Computed values

crystal & symmetry & case & functional & remark & formation energy [eV] \\
\hline
W3MoGeSi7 & Cm & neutral Si vacancy (site 7 of 7), 36-atom cell, from the pure elements & MACE-MPA-0 (machine-learned potential) & - & 2.03 \\
FeI2 & P-3m1 & neutral Fe vacancy, 27-atom cell, Fe-rich & rVV10 & - & -0.36 \\
ilmenite-type manganese metastannate & - & neutral native O interstitial, 40-atom cell, from the pure elements & GGA-PBE & - & 1.90 \\
2H-AgCoO2 & P63/mmc & neutral Co vacancy, 32-atom cell, from the pure elements & r2SCAN+rVV10 & - & 5.05 \\
ordered AlAs$_{0.5}$Sb$_{0.5}$ & #160 & neutral H at an interstitial site, 28-atom cell, from the pure elements & GGA-PBE & doubtful: it includes the strain energy of another functional's geometry & 1.36 \\
MgZn$_{2}$O$_{3}$ (magnesium zinc oxide) & #119 & neutral O-site vacancy (next to 4 Zn), 30-atom cell, from the pure elements & SevenNet-0 (machine-learned potential) & - & 4.57 \\
ordered Si$_{0.5}$Sn$_{0.5}$ & #156 & neutral native Si interstitial, 24-atom cell, Si-rich & GGA-PBE & doubtful: it includes the strain energy of another functional's geometry & 3.11 \\
ThPd4Al8 & C2/m & neutral Th-on-Pd antisite, 26-atom cell, from the pure elements & GGA-PBEsol & - & 4.93 \\
As2O5 & Fdd2 & neutral O vacancy (site 1 of 3), 28-atom cell, O-rich & GGA-PBE & doubtful: it includes the strain energy of another functional's geometry & -0.04 \\
SrAl$_{2}$Si$_{2}$ (strontium aluminum silicide) & #164 & neutral Sr-site vacancy, 30-atom cell, from the pure elements & r²SCAN & - & 3.70 \\
BaPtSb (barium platinum antimonide) & #187 & neutral Sb-site vacancy, 24-atom cell, from the pure elements & PET-OMat-S (machine-learned potential) & - & 2.41 \\
BN (boron nitride) & #187 & neutral N-site vacancy (site 2 of 2), 36-atom cell, N-rich & optB88-vdW & doubtful: it includes the strain energy of another functional's geometry & 8.26 \\